DFT results

YTiGe [No. 129], (100) surface, 10.0-Å-thick slab / DFT-LDA (remark: doubtful: it includes the strain energy of another functional's geometry) / E_surf: 1.84 J/m²
RuCoNiAl [F-43m], (110) surface, 6.1 Å film / DFT (PBEsol) / E_surf: 2.40 J/m²
PdNi [No. 166], (10-10) surface, 4.6-Å-thick slab / MACE-MPA-0 (machine-learned potential) / E_surf: 1.61 J/m²
zinc-blende InSb [No. 216], (110) surface, 11.5-Å-thick slab / LAK (remark: doubtful: it includes the strain energy of another functional's geometry) / E_surf: 0.44 J/m²